First-principles data

## tetragonal ordered Al₀.₅Ga₁.₅PN [I4/mmm]
DFT (r2SCAN) results
calculated density: 5.174 g/cm3
average nearest-neighbour interatomic distance: 2.337 Å
a: 4.674 Å
unit-cell parameter c: 9.582 Å
average distance between Ga and its 6 nearest neighbours: 2.358 Å
average distance between Al and its 6 nearest neighbours: 2.352 Å